Simulation summary

TlTi2O4 (Immm, orthorhombic)
functional: r²SCAN+rVV10
enthalpy of formation: -2.8 eV per atom

TlCaF3 (R-3)
functional: HSE
enthalpy of formation: -3.1 eV per atom

Ag3IrNb2S6 (R-3m, rhombohedral)
functional: r²SCAN+rVV10, averaged at 300 K
average hole effective mass: 0.64 m_e

TaSiAs (P4/nmm, tetragonal)
functional: r²SCAN
r2SCAN electron-phonon resistivity at room temperature in the lowest-resistivity direction: 42.26 micro-ohm cm
ratio of the largest to the smallest principal resistivity calculated with r2SCAN: 1.02
ρ_ph(77 K) from Ziman's formula with r2SCAN: 5.90 micro-ohm cm
phonon-limited (1/ρ)(dρ/dT) at room temperature from r2SCAN: 0.38 % per K
Drude scattering time τ at room temperature: 15.1 fs
plasma energy ħω_p (r2SCAN): 2.76 eV

SbOCl (C2/m)
functional: HSE
computed energy gap: 3.6 eV

HgPtO2 (R-3m, rhombohedral)
functional: optB86b-vdW
atomic volume: 16 Å³ per atom

Li2CdGe (F-43m, cubic)
functional: r²SCAN
net magnetization: 0.0 Bohr magnetons per atom

Sr2Pt (Fm-3m, cubic)
functional: r²SCAN
minimum ħω_p over polarizations: 1.60 eV
solar absorptance of a flat surface: 43 %
quasi-static Q_LSPR (−ε_1/ε_2) at 633 nm: 0.79
reflectance at 633 nm: 68 %
visible light transmittance of a film 10 nm thick: 46 %

Na2Dy3O(BO3)3 (Cm, monoclinic)
functional: r²SCAN
remark: without LO-TO splitting
ω_max(Γ): 1409 cm-1

Sc2MgTl (Fm-3m)
functional: PBEsol with the coupling to phonons
electronic specific heat coefficient γ: 11.47 mJ/(mol K²)

NaSnTeI (P4/nmm, tetragonal)
functional: r²SCAN+rVV10 with independent particles and G0W0's gap, at long wavelengths
Δn(ω→0) in the IPA: 1.544
independent-particle refractive index in the long-wavelength limit: 4.24

Li3AlF6 (Pna21)
functional: r²SCAN
electronic dielectric constant: 1.94

CuBe2BS4 (Pmn21, orthorhombic), temperature: 300, carriers: holes, doping: 19
functional: r²SCAN
hole drift mobility along the second-best axis at room temperature from AMSET: 55 cm²/(V s)
ratio of POP to total scattering rate for holes in the pristine crystal at room temperature: 82 %
hole POP scattering rate at room temperature (undoped crystal): 14.9 per ps
AMSET-calculated mobility at room temperature for a hole concentration of 10¹⁹ cm⁻³: 17 cm²/(V s)
AMSET electrical conductivity at room temperature for a hole concentration of 10¹⁹ cm⁻³: 28 S/cm
deformation potential E_def of the valence band: 1.9 eV

Pd2CuBe (Fm-3m, cubic)
functional: GGA-PBEsol
mass density: 9.80 g/cm^3
density of states at the Fermi level: 0.17 per eV per atom

SbIO2F4 (P-1, triclinic)
functional: r²SCAN+D4
mass density: 4.24 g/cm^3

TaNbS4 (P-3m1)
functional: r²SCAN+rVV10
net magnetization: 0.0 Bohr magnetons per atom